When C3H8O6P2Zn (P2_1/c) is calculated with r2SCAN+rVV10, the ⟨q_Bader⟩(Zn) is 1.42 e, the ⟨q_Bader⟩(H) is 0.21 e, the ⟨q_Bader⟩(C) is -0.47 e, the ⟨q_Bader⟩(P) is 3.66 e and the ⟨q_Bader⟩(O) is -1.50 e. When LiPd6Be5 (Immm) is calculated with r²SCAN, the ⟨q_Bader⟩(Li) is 0.83 e, the ⟨q_Bader⟩(Pd) is -1.39 e and the ⟨q_Bader⟩(Be) is 1.51 e. When barium tritelluride (Pmma) is calculated with r2SCAN+rVV10, the ⟨q_Bader⟩(Ba) is 1.43 e and the ⟨q_Bader⟩(Te) is -0.48 e. When Ba3CoMn2O9 (C2/m) is calculated with r2SCAN+U, the ⟨q_Bader⟩(Ba) is 1.62 e, the ⟨q_Bader⟩(Co) is 1.60 e, the ⟨q_Bader⟩(Mn) is 1.97 e and the ⟨q_Bader⟩(O) is -1.16 e. When C3H10NO5P (P2_1/c) is calculated with r2SCAN+rVV10, the ⟨q_Bader⟩(C) is 0.45 e, the ⟨q_Bader⟩(H) is 0.32 e, the ⟨q_Bader⟩(P) is 3.44 e, the ⟨q_Bader⟩(O) is -1.37 e and the ⟨q_Bader⟩(N) is -1.19 e. When Fr2ScInF6 (Fm-3m) is calculated with r²SCAN, the ⟨q_Bader⟩(Fr) is 0.92 e, the ⟨q_Bader⟩(Sc) is 2.22 e, the ⟨q_Bader⟩(In) is 0.95 e and the ⟨q_Bader⟩(F) is -0.84 e. When KAc2UO6 (Pnnm) is calculated with r2SCAN+U, the ⟨q_Bader⟩(K) is 0.85 e, the ⟨q_Bader⟩(Ac) is 2.27 e, the ⟨q_Bader⟩(U) is 2.78 e and the ⟨q_Bader⟩(O) is -1.36 e. We ran r2SCAN+U on BaSr4Mo5O15 (P4/mmm) and found that its ⟨q_Bader⟩(Ba) is 1.57 e, its ⟨q_Bader⟩(Sr) is 1.64 e, its ⟨q_Bader⟩(Mo) is 2.31 e and its ⟨q_Bader⟩(O) is -1.31 e. We ran r²SCAN on Zr2Nb3W (R-3m) and found that its ⟨q_Bader⟩(Zr) is 1.24 e, its ⟨q_Bader⟩(Nb) is -0.30 e and its ⟨q_Bader⟩(W) is -1.58 e. When Gd2GeMoO8 (I-4) is calculated with r²SCAN, the ⟨q_Bader⟩(Gd) is 2.25 e, the ⟨q_Bader⟩(Ge) is 2.45 e, the ⟨q_Bader⟩(Mo) is 2.81 e and the ⟨q_Bader⟩(O) is -1.22 e. We ran r²SCAN on Zn12InAl6 (R-3m) and found that its ⟨q_Bader⟩(Zn) is -0.40 e, its ⟨q_Bader⟩(In) is 0.25 e and its ⟨q_Bader⟩(Al) is 0.75 e. We ran r2SCAN+U on LaTi11O20 (P-1) and found that its ⟨q_Bader⟩(La) is 2.25 e, its ⟨q_Bader⟩(Ti) is 2.17 e and its ⟨q_Bader⟩(O) is -1.31 e. We ran r²SCAN on Sr3Pt3Al (Cmcm) and found that its ⟨q_Bader⟩(Sr) is 1.32 e, its ⟨q_Bader⟩(Pt) is -1.78 e and its ⟨q_Bader⟩(Al) is 1.38 e. When Y2Rh5InGa2 (P4/mbm) is calculated with r²SCAN, the ⟨q_Bader⟩(Y) is 1.74 e, the ⟨q_Bader⟩(Rh) is -0.88 e, the ⟨q_Bader⟩(In) is 0.46 e and the ⟨q_Bader⟩(Ga) is 0.22 e. When ScHf2TiP4 (P2/m) is calculated with r²SCAN, the ⟨q_Bader⟩(Sc) is 1.64 e, the ⟨q_Bader⟩(Hf) is 1.85 e, the ⟨q_Bader⟩(Ti) is 1.53 e and the ⟨q_Bader⟩(P) is -1.72 e. When Ca2Ir3Al (P6_3/mmc) is calculated with r²SCAN, the ⟨q_Bader⟩(Ca) is 1.33 e, the ⟨q_Bader⟩(Ir) is -1.52 e and the ⟨q_Bader⟩(Al) is 1.90 e. When Y8As3PS4 (R-3m) is calculated with r²SCAN, the ⟨q_Bader⟩(Y) is 1.79 e, the ⟨q_Bader⟩(As) is -1.94 e, the ⟨q_Bader⟩(P) is -2.05 e and the ⟨q_Bader⟩(S) is -1.62 e. We ran r²SCAN on MoPd6Pt2 (C2/m) and found that its ⟨q_Bader⟩(Mo) is 1.24 e, its ⟨q_Bader⟩(Pd) is -0.07 e and its ⟨q_Bader⟩(Pt) is -0.40 e. We ran r2SCAN+rVV10 on Ag3TeSe2 (P21/m) and found that its ⟨q_Bader⟩(Ag) is 0.27 e, its ⟨q_Bader⟩(Te) is 0.19 e and its ⟨q_Bader⟩(Se) is -0.49 e. When NbPOCl8 (Pnma) is calculated with r2SCAN+rVV10, the ⟨q_Bader⟩(Nb) is 2.51 e, the ⟨q_Bader⟩(P) is 3.26 e, the ⟨q_Bader⟩(O) is -1.47 e and the ⟨q_Bader⟩(Cl) is -0.54 e. We ran r2SCAN+U on Ba3Ce2O6 (C2/m) and found that its ⟨q_Bader⟩(Ba) is 1.52 e, its ⟨q_Bader⟩(Ce) is 1.96 e and its ⟨q_Bader⟩(O) is -1.41 e. When GaTa4Se8 (F-43m) is calculated with r²SCAN, the ⟨q_Bader⟩(Ga) is 1.07 e, the ⟨q_Bader⟩(Ta) is 1.51 e and the ⟨q_Bader⟩(Se) is -0.89 e. When NiCu4Au5 (P4/mmm) is calculated with r²SCAN, the ⟨q_Bader⟩(Ni) is 0.33 e, the ⟨q_Bader⟩(Cu) is 0.37 e and the ⟨q_Bader⟩(Au) is -0.36 e. We ran r²SCAN on Ru2SnP (Pmmn) and found that its ⟨q_Bader⟩(Ru) is -0.18 e, its ⟨q_Bader⟩(Sn) is 0.47 e and its ⟨q_Bader⟩(P) is -0.11 e.